Simulation summary

formula  symmetry  case  functional  remark  result  lab value
Ti2PtNiSi4  Pm, #6  (001) plane strained biaxially by +1.6%, remaining dimensions unchanged  MACE-MPA-0 (machine-learned potential)  -  strain energy per atom 4.681 meV atom⁻¹; mean biaxial stress (tension positive) 3.074 GPa  -
ScMnNi2P2  Pmn2_1, #31  -  SevenNet-0 (machine-learned potential)  -  B0 143 GPa  -
anatase HfO2  -  -  GLLB-SC  -  calculated energy band gap 7.60 eV  HfO2 (phase not stated): band gap = 5.5 eV (bulk)
TiWRuAg  P4mm, #99  with the lattice vectors of TiWRuCu  PBE  -  resistivity–mean free path product in the basal plane 11.72 10⁻¹⁶ Ω m²; out-of-plane (c-axis) ρλ product 32.58 10⁻¹⁶ Ω m²  -
GaAl5P3As3  P3m1, #156  (0001) plane strained biaxially by +2%, remaining dimensions unchanged  PBEsol  -  CBM effective mass 0.15 m_0  -
WZ AlAs  -  -  HSE06  -  calculated minimum direct energy gap 2.507 eV  AlAs (F-43m): smallest direct gap = 3.02 eV (300 K)
In4B3P7  R3m, #160  -  PBE  -  average DOS within approximately ±0.4 eV of the Fermi level 0.065 states/eV per atom  -
InGa3As2Sb2  Cmm2  -  SevenNet-0 (machine-learned potential)  -  formation energy -0.20 eV atom⁻¹  -
Pd  Fm-3m  -  PBEsol  doubtful  B0 207 GPa  bulk modulus = 180.8 GPa (298 K, isothermal)
ordered Ga0.8Al0.2P  Imm2, #44  biaxial ε∥ = -1%, (010) plane  GFN1-xTB (tight binding)  -  strain energy per atom 2.015 meV atom⁻¹; mean biaxial stress (tension positive) -1.464 GPa  -
PtInSn  I-4m2, #119  -  PBEsol  -  volume per atom 21.9 Å3/atom  -
ordered Ga0.5Al0.5P  Pmn2_1, #31  -  PBE  -  formation energy -0.53 eV atom⁻¹  -